Computed values

trigonal RbLiSnCl6 (P312) by HSE -> computed band gap 4.5 eV
tetragonal Mg2AuGaSe4 (I-42m) by MN15 -> volume 25 Å³ per atom
scheelite-type calcium tungstate, at 3 GPa by PET-OMat-S (machine-learned potential) -> lowest optical phonon at the zone centre (negative if imaginary) 64.97 cm⁻¹
In2Ga2AlSb5 (R3m) by AM05 -> volume 31 Å³ per atom
orthorhombic InB3P2As2 (Amm2) by GGA-PBEsol -> volume 16 Å³ per atom
triclinic SnPb2O4 (P1), +1.5% biaxial strain in the (001) plane by DFT-LDA -> energy relative to the unstrained cell 2.635 meV/atom, mean in-plane stress, positive in tension 1.694 GPa
ScHfZn4 (P4/mmm) by r²SCAN+SOC -> energy of formation -0.2 eV per atom
cubic Li3TaTe4 (P-43m) by mBJ -> computed band gap 2.1 eV
tetragonal Hf2PdAu3 (P4mm) by r²SCAN -> energy of formation -0.7 eV per atom
tetragonal W2IrCo (I4/mmm), on the lattice of W2IrRh by vdW-DF-cx -> net moment 0.0 μB per atom
Ga3AlP3N (Amm2) by GFN1-xTB (tight binding) -> bulk modulus 71 GPa
monoclinic CdSn2IBr5 (Cm) by HSE (remark: doubtful: it includes the strain energy of another functional's geometry) -> energy of formation -0.8 eV per atom
tetragonal AgCuAl6 (P4/mmm) by PET-MAD-S 1.6 (machine-learned potential) -> lowest optical phonon at the zone centre (negative if imaginary) 95.08 cm⁻¹
tetragonal ordered Sn0.3Si0.7 (I-4m2), -1.5% biaxial strain in the (001) plane by DFT-LDA -> volume 23 Å³ per atom
orthorhombic V2CrMoPt8 (Fmmm) by r²SCAN (remark: not the ground state; doubtful) -> density 17.05 g/cm³, mean distance to the nearest neighbour 2.706 Å, lattice constant a 5.489 Å, lattice constant b 7.671 Å, lattice constant c 16.75 Å, mean distance from Mo to its 12 nearest neighbours 2.749 Å
monoclinic Hf2ZrS6 (Cm), +2% uniaxial strain along [100], other dimensions held by PET-OMAD-S (machine-learned potential) -> energy relative to the unstrained cell 3.574 meV/atom, uniaxial stress, positive in tension 2.566 GPa